Simulation summary

ωB97X-D3(BJ) gives the protolytic elimination of HF from SiF4 + CH3C(O)OH to form SiF3OC(CH3)(O) in the gas phase a bond length r(Si–F) (reactant 1, reacting bond) of 1.57 Å, a Mayer bond order of the first reactant's reacting silicon–fluorine bond of 1.20, a Si partial charge in the first reactant (Hirshfeld scheme) of 0.69 e, a reacting H-O bond distance in reactant 2 of 0.97 Å and a Mayer bond order of the reacting H-O bond in the second reactant of 0.95. ωB97X-V predicts that the transition state of the gas-phase ligand exchange MoF5 + SiH2Cl2 → MoHF4 + SiHCl2F (doublet path) has a forming Si–F bond length of 1.84 Å and a forming-bond Si-F Mayer BO of 0.58. ωB97X-D3(BJ) gives the transition state of the gas-phase ligand exchange PtF6 + SiH2I2 → PtF5I + SiH2FI (triplet path, step 2 of 2) a Si–F distance (bond formed in the reaction) of 1.65 Å and a Mayer bond index of the Si-F bond that the reaction creates of 0.85. ωB97X-D3(BJ) predicts that the product complex for the gas-phase ligand-exchange reaction TaF5 + SiCl(CH3)3 → TaClF4 + SiF(CH3)3 (multiplicity: singlet) has a Si–F distance (bond formed in the reaction) of 1.70 Å and a Mayer bond index of the Si-F bond that the reaction creates of 0.73.